Computed values

Formula, Case, Method, Remark, Isotropic ⁸⁹Y hyperfine coupling a [MHz], Axial ⁸⁹Y hyperfine coupling b (A∥ = a + 2b) [MHz]
cubic yttrium sesquioxide, "Cu substituting for Y (CuY), charge +1, spin 1/2, on the Y site with 6 O at a mean 2.28 Å, about C1 symmetry, nucleus: Y with 6 O at 2.21 to 2.37 Å, 2.37 Å from the atom with the most spin", PBEsol on HSE06 geometries, hardly checked against measurements for such a metal; the isotropic part lacks core polarization, 4.01, 0.07